First-principles data

With r2SCAN meta-GGA, we obtain for ZnBeGe₂N₄ in Pc a formation enthalpy of -0.53 eV/atom.
Calculations on RbNiCoF₆ in Imma with r2SCAN+U yield an energy gain of the most stable altermagnetic configuration over the lowest non-altermagnetic one of -10.2 meV per magnetic atom.
With r2SCAN meta-GGA, we obtain for the (1 1 0) Y₆Ni₂Rh surface in Immm (non-spin-polarized) (remark: perhaps lowered by a distortion) a surface energy per unit area of 1.11 J m⁻².
With r2SCAN meta-GGA, we obtain for Y₃IrO₆ in R-3 an incompressibility of 104 GPa.
With r2SCAN meta-GGA, we obtain for the (0 0 1) MnCuAl₂ surface in P4/mmm a surface energy per unit area of 1.74 J m⁻².
With r2SCAN+U, we obtain for the (010) surface of wolframite-type MnMoO4 in P2/c a surface energy per unit area of 0.48 J m⁻².
With r2SCAN meta-GGA, we obtain for Fe₃ZnB₂ in C2/m (remark: the magnetic order is undecided) a net magnetization of 0.00 μ_B/atom.
Calculations on Li₂Mn₃Si₂O₈ in P1 with r2SCAN+U yield a mass density of 3.24 g/cm3 and an energy relative to competing phases of 52 meV per atom.
With r2SCAN meta-GGA, we obtain for the (1 1 2) ReRh₂Pt₂ surface in C2/m a surface energy per unit area of 2.12 J m⁻².
Calculations on the (1 1 -1) RbLiMoO₄ surface in Cc with r2SCAN meta-GGA (remark: may be polar) yield a surface energy per unit area of 0.49 J m⁻².
Calculations on YHf3N4 in P63/mmc with r2SCAN meta-GGA yield a mean atomic volume of 12.2 Å³ per atom.
With AFQMC on cohesion (with the RPA's size correction), we obtain for KMgAs in P4/nmm an atomisation energy per atom calculated with AFQMC of 2.60 eV/atom and a fraction of the cohesive energy due to electron correlation of 43.5 %.
Calculations on AlSiCN in Pca21 with r2SCAN meta-GGA yield a mean atomic volume of 10.4 Å³ per atom.
Calculations on scheelite-type SrMoO₄ in I4₁/a with AFQMC on cohesion (with the RPA's size correction) yield an atomisation energy per atom calculated with AFQMC of 5.87 eV/atom and a fraction of the cohesive energy due to electron correlation of 49 %.
Calculations on Ni₄Ir in I4/m with r2SCAN meta-GGA (remark: not an altermagnet) yield a current spin polarization along the optimal direction of 0.00 %, a largest altermagnetic band splitting of 0.00 eV and an average altermagnetic spin splitting of 0.000 eV.
Calculations on γ-Ca₂SiO₄ with derived from the RPA on formation and cohesion (on r2SCAN's orbitals) yield a ΔE_f per O atom (RPA) of -5.87 eV.
With r2SCAN meta-GGA, we obtain for hexagonal MnNiGa in P6₃/mmc a maximum magnetic moment on an individual atom of 3.75 μ_B, a saturation magnetisation μ_0M_s of 1.19 T, an abs((N_↑ − N_↓)/(N_↑ + N_↓)) at E_F of 3 % and an energy of the lowest non-ferromagnetic order relative to the ferromagnetic state of 77 meV per magnetic atom.
With an optimally tuned hybrid (PBE-based), we obtain for MgGeAs2 in I-42d a tuned fraction of short-range exact exchange of 26.5 % and a spatial spread of the Wannier orbital on which the hybrid functional is tuned of 3.26 Å².
With HSE06 hybrid DFT, we obtain for BaCd2O3 in Cmcm a net magnetization of 0.00 μ_B/atom.
With r2SCAN meta-GGA, we obtain for SrRuSi in P4/nmm a net magnetization of 0.00 μ_B/atom.
Calculations on ordered Mg₀.₂₅Hg₀.₂₅Cd₀.₅S in I-42m with r2SCAN meta-GGA yield a mass density of 4.85 g/cm3, an energy relative to competing phases of 19 meV per atom and an atomization energy per atom of 2.87 eV/atom.
Calculations on Fe₉Co₇ in Pm-3m with r2SCAN+DMFT at 600 K with a fixed double counting, paramagnetic yield a DMFT-calculated electronic gap of the paramagnet of 0.0 eV, a maximum instantaneous local moment along a single axis (DMFT) of 2.61 μ_B and a maximum persistent local moment μ_loc (one Cartesian component, paramagnetic DMFT) of 2.31 μ_B.
With diffusion Monte Carlo on cohesion (with LDA's fixed nodes), we obtain for Ca₅P₈ in C2/m a DMC cohesive energy of 3.78 eV/atom.
With diffusion Monte Carlo on cohesion (with LDA's fixed nodes, against r2SCAN+rVV10), we obtain for ilmenite-type LiAsO₃ a ΔE_coh (DMC − DFT) of -0.04 eV/atom.
Calculations on Ti4MoC5 in C2/m with r2SCAN meta-GGA yield a mean atomic volume of 10.1 Å³ per atom.
Calculations on ErNiO₃ in Pnma with r2SCAN meta-GGA yield a mass density of 8.84 g/cm3 and an energy relative to competing phases of -50 meV per atom.
With spin-polarised G₀W₀@HSE06 (with r2SCAN+U's spin-orbit coupling added), we obtain for ZnCrF₅ in C2/c an exchange splitting of the conduction band minimum from G0W0 on top of HSE06 including spin-orbit coupling of 1.15 eV, a fundamental gap from one-shot GW on top of HSE06 including spin–orbit effects of 7.13 eV and an energy of the lowest unoccupied d state above the CBM (G0W0 on HSE06, with SOC) of 0.00 eV.
Calculations on Mn₃Co₄Ge in I4/mmm with r2SCAN meta-GGA yield a maximum magnetic moment on an individual atom of 3.09 μ_B, a saturation magnetisation μ_0M_s of 1.65 T, an abs((N_↑ − N_↓)/(N_↑ + N_↓)) at E_F of 91 % and an energy of the lowest non-ferromagnetic order relative to the ferromagnetic state of 105 meV per magnetic atom.
With r2SCAN+rVV10, we obtain for the (3 3 1) CdTe surface (remark: may be polar) a surface energy per unit area of 0.49 J m⁻².
With PBEsol+DMFT at 600 K with a fixed double counting, paramagnetic, we obtain for La₂Rh₅B₄ in Fmmm a DMFT-calculated electronic gap of the paramagnet of 0.0 eV, a ratio of the DMFT effective mass to the band mass of 1.06, a coefficient of the T-linear electronic heat capacity per formula unit in DMFT of 11.3 mJ/(mol K²), a DMFT instantaneous local magnetic moment of 1.259 μ_B and a long-time local moment from DMFT of 0.07 μ_B.
With r2SCAN meta-GGA, we obtain for CaAg₉Al₂ in I4₁/amd a mean atomic volume of 18.7 Å³ per atom.
With the RPA on formation and cohesion (on r2SCAN's orbitals), we obtain for InZr₂Te₄ in P2/m (remark: from fcc In and hcp Zr) a formation energy E_f at the RPA level of -0.83 eV/atom.